Computed values

At the SOGGA level, In8N4P2SbAs in P1 (remark: doubtful: it includes the strain energy of another functional's geometry) shows an E_mix (ref. In4N2PAs and In4N2PSb, both Cm) of 6.893 meV per atom.